With a dielectric-dependent hybrid + SOC, we obtain for the junction between Pb0.5Ba0.5SnO3 and Ca0.5Ba0.5SnO3 on Ca0.5Ba0.5SnO3(001) (remark: this method failed a lab check: barrier for electrons) an electron barrier from the first layer into the second layer of 0.210 eV. With r2SCAN+rVV10, we obtain for I4/mcm Nb5Si3(101) on I4/mcm TiSb2(110) a work of separation of 2.80 J m-2, a minimum interfacial distance of 2.55 Å and a junction contact potential of -1.00 eV. Calculations on a Ti2Ga/4H-SiC(0001) Schottky junction with r2SCAN with HSE06 band edges (remark: this method failed its lab check) yield an electron barrier height of 1.00 eV and a hole barrier height of 2.13 eV. With r2SCAN+rVV10, we obtain for orthorhombic Ca3GeO(110) deposited on rhombohedral MgAl2Se4(0001) a work of separation of 0.48 J m-2, a minimum interfacial distance of 1.79 Å and an interface dipole (ID) of 0.15 eV. Calculations on zircon-type HfSiO4(101) deposited on α-Ta(110) with r2SCAN+rVV10 (remark: an idealized interface; this method failed its lab check) yield a relaxed-ion A/C of the interface of 0.0 m²/F and a ΔEOT in the static (relaxed-ion) limit of 0.0 Å. Calculations on Pm-3n Mo3Ga(100) on Pnma GeS(001) with r2SCAN+rVV10 with HSE06 band edges (remark: this method failed a lab check: a barrier's change between two metals on one substrate) yield an electron barrier height of 1.13 eV and a hole barrier height of 0.56 eV. With r²SCAN, we obtain for Lu3In/SiO2 (remark: a learned potential made the glass) an eWF of 3.438 eV, a work function of the metal surface exposed by separating the interface of 3.051 eV and a work of separation W_sep without relaxation of 2.368 J m-2. With r2SCAN+rVV10, we obtain for tetragonal ZrO2(100) deposited on hexagonal GaN(11-20) a work of separation of 1.46 J m-2, a minimum interfacial distance of 1.90 Å and an interface dipole (ID) of -1.67 eV. With r²SCAN, we obtain for Cl as an interstitial at the interface of ZrSi2(010) on Si(001) (1.69×10¹⁴ per cm²) (remark: another sort of site lies lower; the contact is strongly strained; a lone dopant may differ; an idealized interface; this method failed its lab check) an interstitial energy in the silicon interior with respect to the main interface site of 2.73 eV, an energy of the interstitial configuration at the interface, measured from the primary interface site of 0.00 eV, a ΔE (substituting for Si in ZrSi2 atomic layer 2, relative to the main interface site) of -0.47 eV, a relative energy (Si site in bulk-like ZrSi2 vs. main interface site) of 0.55 eV and a ΔE (main interface site → interstitial site in bulk ZrSi2) of 1.12 eV. Calculations on a Ni2B/Ge(110) Schottky junction with r2SCAN with HSE06 band edges (remark: this method failed its lab check) yield an electron barrier height of 0.53 eV and a hole barrier height of 0.13 eV. With HSE06 with r2SCAN's spin-orbit shift, we obtain for monolayer WSeS stacked on monolayer PtTeS a calculated band gap of the bottom layer of 1.230 eV and a calculated band gap of the top layer of 1.904 eV. With r2SCAN+rVV10 with HSE06 band edges, we obtain for tetragonal Ga2AsP(001) [zincblende (100)]/tetragonal Sr4As2O(001) a hole barrier from the film into the substrate of 0.21 eV and an electron barrier from the substrate into the film of 0.22 eV. With r2SCAN+rVV10, we obtain for cubic CaF2(111) deposited on monoclinic ZnV2O6(001) a work of separation of 0.72 J m-2, a minimum interfacial distance of 2.05 Å and an interface dipole (ID) of -0.73 eV. Calculations on Fm-3m Ag(100) on Fm-3m LuS(100) with r2SCAN+rVV10 yield a work of separation of 1.43 J m-2, a minimum interfacial distance of 2.90 Å and a junction contact potential of 1.88 eV. With r2SCAN+rVV10, we obtain for monolayer α-In2Se3 (tetrahedral In down) on Ti(0001) (remark: the sheet didn't stay whole) an ideal work of separation (unrelaxed) of 6.194 J m-2, a vertical distance between the monolayer and the surface of 1.877 Å, a contact work function of 4.578 eV and a vacuum-level shift ΔE_vac upon sheet adsorption of 0.730 eV. Calculations on a cubic NiAl(110)/orthorhombic SrBi2Ta2O9(110) stack with r2SCAN+rVV10 with HSE06 band edges (remark: this method failed a lab check: a barrier's change between two metals on one substrate) yield an electron barrier height of 0.35 eV and a hole barrier height of 3.38 eV. With r²SCAN, we obtain for Au3W on amorphous SiO2 (remark: a learned potential made the glass) an eWF of 4.782 eV, a work function of the metal surface exposed by separating the interface of 4.876 eV and a work of separation W_sep without relaxation of 0.213 J m-2. With HSE06 + SOC, we obtain for Cd0.6875Mg0.3125S/Ge0.90625Sn0.09375 on Ge0.90625Sn0.09375(110) a hole barrier from the first layer into the second layer of -2.324 eV, a calculated band gap of the first layer of 2.701 eV and a calculated band gap of the second layer of 0.363 eV. With r2SCAN+rVV10, we obtain for cubic BN(110) deposited on fcc Ni(110) (remark: this method missed its lab check) an out-of-plane ε_∞ of the film of 4.48. Calculations on a WSi2/Si(111) Schottky junction, with H segregation with r²SCAN yield an interface energy of 1.69 J m-2. With HSE, we obtain for As in place of Si at the interface of Sc3Si5(11-20) on Si(001) (1.12×10¹⁴ per cm²) (remark: an idealized interface; the same calculation in r2SCAN failed its lab check) a Schottky barrier height for electrons of 0.21 eV and a Schottky barrier height to p-type material, φ_Bp of 0.94 eV. With r2SCAN+rVV10, we obtain for cubic TmAu(110) deposited on orthorhombic InBr(010) a minimum interfacial distance of 2.80 Å and an interface dipole (ID) of 0.15 eV. Calculations on tetragonal CuInSe2(101)/tetragonal AgAlSe2(101) with HSE (remark: not checked against measurements) yield a hole barrier from the film into the substrate of 0.75 eV and an electron barrier from the substrate into the film of -0.83 eV. Calculations on rhombohedral PdCoO2(01-15) deposited on hexagonal CdSe(10-10) with r2SCAN+rVV10 (remark: this method failed a lab check: work of separation) yield a work of separation of 1.40 J m-2.